Simulation summary

r2SCAN ΔSCF on HSE06 geometries run on a-Al2O3 on a-InGaZnO4, Zn atom (bonded to 4 O at 1.95 to 2.17 Å and 1 F at 2.11 Å; bonded to the added F; 4.0 Å into the amorphous InGaZnO4 from the interface) at Sn on Ga's site with added F (charge 0; 2.8 Å into the amorphous InGaZnO4 from the interface) in a stack (remark: atoms' shifts narrowly missed their lab check; one small model of the interface; includes a wider rearrangement of the stack) finished: defect-induced shift in the Zn 2p binding energy of the same atom = -0.21 eV
r2SCAN-D4/SMD//B3LYP-D4 run on the aqueous cleavage of the Sn-O bond of Sn(OH)F2-OSn(OH)3 (a cluster model of SnO2) by H3PO4, 3 further explicit waters, etchant at 1 mol/L, a path on which the metal first binds the new group (remark: this method missed its lab check; the change with temperature is unreliable; rough, as its top isn't a saddle; the metal has fewer neighbors than in many solids, so may react far more easily than its film; the metal may hold too few waters; ωB97M-V's barriers on metals are below measured ones; forms with a further bridge, which can be much lower, were left out) finished: common logarithm of the transition-state theory (TST) rate per bond per second in 1 molar etchant at 80 °C = 5.8, common logarithm of the transition-state theory (TST) rate per bond per second in 1 molar etchant at 160 °C = 7.2
CCSD(T) with measured sublimation enthalpies run on the reaction Pt(acac)2(g) + 3 HCHO(g) → Pt(s) + 3 C2H4(g) + 7 CO(g) + 4 H2(g), acac: acetylacetonate finished: ΔH_298K for the reaction = 3.06 eV
harmonic transition-state theory on rev-vdW-DF2 run on the reaction Ni(dmap)2* → Ni(CH3N(CH3)CH2C(CH3)O)(dmap)* + H* on Ni/Si-terminated NiSi(111) precovered with 2.6 H per nm², 1.54 nm² cell, dmap: 1-dimethylamino-2-propoxide (remark: this method missed its lab check on clean surfaces' barriers; the layer rearranges into a higher form than its reference, and a lower one may exist; may be too fast, as any rise to the separated fragments isn't counted) finished: log10 k_fwd (s⁻¹) at 200 °C = -4.2, log10 k_fwd (s⁻¹) at 300 °C = -1.2, log10 k_fwd (s⁻¹) at 400 °C = 0.9, log10 of the unblocked reaction probability per gas-surface encounter at 300 °C (no blocking by the layer) = 0.0
r2SCAN-D4/SMD//B3LYP-D4 run on HF/H3O⁺ cleavage of the Si–H bond of the silicon model cluster Si(SiH3)2(OH)–H in water, 3 further explicit waters, etchant at 1 mol/L, its parts already together, associative path (remark: this method missed its lab check) finished: G(reactant complex) − G(separated reactants) at 25 °C = 25.0 kJ mol⁻¹, G_rel of the 1st TS (Si–F formation with 2-fold H transfer, 25 °C, separated reactants as reference) = 46.3 kJ mol⁻¹, ΔGIM relative to the sum of the isolated reactants (adduct intermediate, T = 25 °C) = 27.3 kJ mol⁻¹, G_rel of TS2 (Si-H scission, 2 H transfers, T = 25 °C, isolated reactants as zero) = 54.2 kJ mol⁻¹, ΔG of the product complex vs. separated reactants (25 °C) = -66.0 kJ mol⁻¹
r2SCAN run on amorphous In-Zn oxide (In:Zn = 1:2), In atom (bonded to 6 O; to 5 O without the defect; 3.68 Å from the defect) at an O vacancy with one H 3.9 Å away (charge -1; as H on metal; the missing O was bonded to 1 In and 3 Zn; the metals nearest to the vacant site are In at 1.7 Å, Zn at 1.8 Å, In at 2.4 Å, In at 2.5 Å and Zn at 3.2 Å) (remark: not checked against measurements; a learned potential made the glass; it may ionize in a larger cell; metals trap two of the electrons, and in HSE06 such forms are almost never as stable as charge +1; includes a lasting rearrangement of the glass; without the cell's charged background, about 0.2 eV higher per unit of positive charge; with the core hole its sign may differ) finished: In 1s BE shift (initial state only) vs. mean In BE of the defect-free film = 0.30 eV, In 1s binding energy shift in the initial-state approximation, relative to the same atom without the defect = -0.22 eV
optB86b-vdW run on bilayer of H-WSeTe (Te-W-Se from the bottom) on H-WSeTe (Se-W-Te from the bottom) sliding from AbA BcB to AbA CaC stacking, sites lettered from the bottom, anions in capitals (remark: not checked against measurements; sensitive to the choice of valence shells) finished: Frenkel-Kontorova shear soliton energy = 0.911 eV/nm, Frenkel-Kontorova tensile soliton energy = 1.409 eV/nm, tensile soliton width (Frenkel-Kontorova model) = 6.31 nm
r2SCAN with semicore states run on amorphous 1:4:1 indium-gallium-zinc oxide, Ga atom (bonded to 5 O at 1.86 to 2.03 Å), defect-free, quenched sample 3 (remark: such values missed their lab check; a learned potential made the glass; the sign means little, as η is near 1) finished: ⁷¹Ga quadrupole coupling C_Q (eQV_zz/h) = -9.7 MHz